formula; symmetry; case; method; remark; result
CaMg₂PBi; P3m1; +3.6% biaxial strain in the (11-20) plane, other dimensions held; PBE; -; direction-averaged hole mass mh (harmonic mean) 0.176 mₑ
delafossite AgTaN₂; R3̄m; +1% biaxial strain in the (11-20) plane, other dimensions held; PBEsol; -; direction-averaged hole mass mh (harmonic mean) 0.330 mₑ
AlB3N3P; Imm2; -; r2SCAN; -; direction-averaged hole mass mh (harmonic mean) 0.558 mₑ
K3GaSe3; P21/c; -3% biaxial strain in the (010) plane; PBE; -; "direction-averaged hole mass mh (harmonic mean) 2.539 mₑ; E_strain 6.477 meV per atom; mean in-plane stress σ∥ (positive = tensile) -0.965 GPa"
Rb₂GeSe₃; C2/m; -2.4% uniaxial strain along [001]; PBE; -; direction-averaged hole mass mh (harmonic mean) 1.437 mₑ
ordered ZrS₁.₅Se₀.₅; -; freestanding sheet, on the lattice of Sn2S3Se; r2SCAN+rVV10; -; direction-averaged hole mass mh (harmonic mean) 0.250 mₑ
ScAlGaN3; P3m1; -; PBE; -; direction-averaged hole mass mh (harmonic mean) 0.660 mₑ
Cs2IBr; P4/mmm; -; revPBE; doubtful; direction-averaged hole mass mh (harmonic mean) 1.363 mₑ
TiSiO₄ (titanium orthosilicate); R3̄m; -; PBEsol; doubtful; direction-averaged hole mass mh (harmonic mean) 1.555 mₑ
Cd₄SnS₆; Cc; -; PBE; -; direction-averaged hole mass mh (harmonic mean) 0.672 mₑ
cubic Ba₂BiTaO₆; Fm3̄m; +1% uniaxial strain along [111]; PBEsol; doubtful; direction-averaged hole mass mh (harmonic mean) 0.356 mₑ
Mg₃Zn₂S₃Se₂; Cm; -; PBEsol; doubtful; direction-averaged hole mass mh (harmonic mean) 0.730 mₑ
Sc₂InAlN₄; R3m; +0.5% biaxial strain in the (0001) plane; PBEsol; -; "direction-averaged hole mass mh (harmonic mean) 0.605 mₑ; E_strain 0.743 meV per atom; mean in-plane stress σ∥ (positive = tensile) 2.417 GPa"
Si₂P₂O; Cmc2₁; +2% biaxial strain in the (001) plane, other dimensions held; PBE; -; "direction-averaged hole mass mh (harmonic mean) 0.962 mₑ; E_strain 5.474 meV per atom; mean in-plane stress σ∥ (positive = tensile) 2.283 GPa"
ordered Hf₀.₂₅Ti₀.₇₅O₂; P2/m; -; PBE; -; direction-averaged hole mass mh (harmonic mean) 2.192 mₑ
Pb₂ZrSnO₆; Amm2; -3% biaxial strain in the (100) plane; LDA; -; direction-averaged hole mass mh (harmonic mean) 1.564 mₑ
YTi₂NbO₈; I4̄; -; r2SCAN; -; direction-averaged hole mass mh (harmonic mean) 1.919 mₑ
SnSi₆C₇; R3m; -; PBE; -; direction-averaged hole mass mh (harmonic mean) 0.616 mₑ
NiBi₂HfO₆; R3; -; PBE+U; doubtful; direction-averaged hole mass mh (harmonic mean) 1.429 mₑ
Si₂GeO₆; C222; at 5 GPa; LDA; doubtful; direction-averaged hole mass mh (harmonic mean) 2.555 mₑ
TeMoO6; P4/mbm; at 10 GPa; r2SCAN; doubtful; direction-averaged hole mass mh (harmonic mean) 1.710 mₑ
GeSi₂N₄; Pm; +3% shear strain between [010] and [100]; PBE; -; "direction-averaged hole mass mh (harmonic mean) 1.176 mₑ; E_strain 2.739 meV per atom; σ_shear 2.588 GPa"
LaYAl₂O₆; Imm2; -; r2SCAN; doubtful; direction-averaged hole mass mh (harmonic mean) 1.049 mₑ
HfZrGe2O8; I-4; +1.5% biaxial strain in the (001) plane; PBE; doubtful; direction-averaged hole mass mh (harmonic mean) 5.115 mₑ
ordered KCl₀.₅Br₀.₅; R3̄m; +1% biaxial strain in the (0001) plane; LDA; -; "direction-averaged hole mass mh (harmonic mean) 1.398 mₑ; E_strain 0.336 meV per atom; mean in-plane stress σ∥ (positive = tensile) 0.247 GPa"
Zn2Ga3AlO8; R-3m; +1.5% biaxial strain in the (0001) plane, other dimensions held; PBE; doubtful; direction-averaged hole mass mh (harmonic mean) 1.469 mₑ
Janus SnSSe; -; +0.75% biaxial strain in the (0001) plane; MS2; doubtful; direction-averaged hole mass mh (harmonic mean) 0.683 mₑ
quartz-type gallium phosphate; -; -2.4% biaxial strain in the (0001) plane; PBE; doubtful; direction-averaged hole mass mh (harmonic mean) 3.485 mₑ
YScAl₂N₄; Pmm2; -4.5% uniaxial strain along [100]; PBEsol; -; "direction-averaged hole mass mh (harmonic mean) 0.411 mₑ; E_strain 31.74 meV per atom; uniaxial tensile stress (negative in compression) -21.66 GPa"
CdZn₅SeTe₅; P3m1; +1.6% biaxial strain in the (11-20) plane; PBEsol; doubtful: the gap is so narrow that the bands may be inverted; direction-averaged hole mass mh (harmonic mean) 0.212 mₑ
cubic silicon nitride; -; -1.6% biaxial strain in the (110) plane; GFN1-xTB (tight binding); -; "direction-averaged hole mass mh (harmonic mean) 0.902 mₑ; E_strain 8.388 meV per atom; mean in-plane stress σ∥ (positive = tensile) -9.534 GPa"
Al₃NPAs; Imm2; -; SCAN; doubtful; direction-averaged hole mass mh (harmonic mean) 0.365 mₑ